Calculated properties

Formula  System  Functional  Remark  Minimum E_seg with respect to an equivalent bulk TiSi2 site (negative if bound) [eV]
Cl substituting for Ti at the (113) twin boundary in C54 TiSi2  1.4 solute atoms per nm², with a the shortest axis and c the longest  RPBE  not checked against measurements  -2.82